| formula | symmetry | case | functional | remark | E_vac − E_F [eV] | experimental value |
|---|---|---|---|---|---|---|
| Ni2Ag3 | - | (100) film, about 8 Å thick, with Au for the outermost Ag | PBEsol | - | 5.06 | - |
| WAl5 | #182 | (10-10) facet, 4.2 Å film | r²SCAN | - | 4.57 | - |
| Au | Fm-3m | (111) surface, 11.8 Å film | PBE | - | 5.18 | work function = 5.26 eV (fcc, single crystal, (111) face) |
| NiSi | #59 | (0 0 1) facet, 4.7 Å film | PBE | - | 4.49 | NiSi (Pnma): work function = 4.82 eV |
| Ce2O3 | #164 | (0001) facet, 5.9 Å film | PBEsol | - | 2.62 | Ce2O3 (phase not stated): work function = 3.21 eV (1700 K, effective work function, thermionic emission) |
| ordered AlAs0.5Sb0.5 | #8 | (0 1 0) facet, 5.3 Å film | PBEsol | - | 4.16 | - |
| HfCr2 | #194 | (10-10) facet, 8.6 Å film | r²SCAN | - | 3.64 | - |
| CoCuAl2 | P4/mmm | (110) surface, 6.1 Å film | PBE | - | 4.73 | - |
| orthorhombic RuTe2 | - | (0 1 0) facet, 9.6 Å film | PBEsol | - | 4.73 | - |
| rutile CrO2 | - | (1 0 0) facet, 11.0 Å film | PBEsol | - | 6.04 | - |
| cubic NbC | - | (0 0 1) facet, 8.9 Å film | PBEsol | - | 3.66 | NbC (Fm-3m): work function = 3.8 eV |
| GeNiSi | #216 | (1 1 0) facet, 7.8 Å film | PBE | - | 4.50 | - |
| Ta3Nb2 | C2/m | (001) surface, 5.1 Å film | PBE | - | 3.83 | - |
| Co2C | #58 | (0 0 1) facet, 7.1 Å film | PBE | - | 5.14 | - |
| FeSi-type PtAl | - | (0 0 1) facet, 7.4 Å film | PBE | - | 4.54 | - |
| TlGaSSe | - | As substituting for S in a sheet, 11.1% As | PBE | doubtful | 5.54 | - |
| CoNiGeSi3 | R3m | (11-20) surface, 7.7 Å film | PBE | - | 4.87 | - |
| YCuCoP2 | #119 | (1 0 0) facet, 5.8 Å film | PBE | - | 4.15 | - |
| tetragonal WSi2 | - | (0 0 1) facet, 3.9 Å film | PBE | - | 4.48 | WSi2 (I4/mmm): work function = 4.62 eV |
| hexagonal WN | #187 | (11-20) facet, 8.5 Å film | r²SCAN | - | 4.54 | WN (phase not stated): work function = 5 eV (capacitor top electrode material) |
| hexagonal GeSb2Te4 | #166 | (10-11) facet, 11.2 Å film | PBE | - | 4.80 | - |
| LiPdAgIn | #216 | (1 1 0) facet, 9.0 Å film | PBEsol | - | 4.30 | - |
| NbV | - | (100) film, about 8 Å thick | LDA | doubtful | 3.88 | - |
| TaN | - | (11-20) film, about 7 Å thick | HSE06 | doubtful: this k-mesh is coarse for a metal | 4.45 | - |